Computed values

| formula | space group | theory | shear modulus [GPa] | Young's modulus [GPa] |
|---|---|---|---|---|
| NiGeTeO6 | P-31c | r2SCAN+U | 82 | 211 |
| Sc8C5F3 | P-4m2 | DFT (r2SCAN) | 100 | 238 |
| CH3NH3TlGe2Cl5F | P1 | r2SCAN+rVV10 | 5 | 14 |
| Pt4Mg2Si | P4/mmm | DFT (r2SCAN) | 70 | 184 |
| Mg4PoSe3 | R3m | r2SCAN+rVV10 | 15 | 41 |
| AgZnGaTe3 | C2221 | r2SCAN+rVV10 | 20 | 53 |
| Ti15PtO32 | C2 | DFT (r2SCAN) | 95 | 251 |
| Cu3As | P6_3cm | r2SCAN+rVV10 | 26 | 73 |
| Li17Al17As4Se8S20 | P-42m | DFT (r2SCAN) | 25 | 65 |
| Al7Co2Mn2 | C2/m | DFT (r2SCAN) | 84 | 205 |
| W(AsO3)(AsO4) | P213 | r2SCAN+U | 25 | 66 |
| Ge3SbAs2 | C2/m | r2SCAN+rVV10 | 23 | 55 |
| NbTaTi2C4 | R-3m | DFT (r2SCAN) | 217 | 523 |
| Ti3MnO8 | P-4m2 | DFT (r2SCAN) | 65 | 176 |
| W2O11P2 | P2_1/c | r2SCAN+U | 56 | 134 |
| Sc6Hg2N3S2 | P-3m1 | DFT (r2SCAN) | 64 | 163 |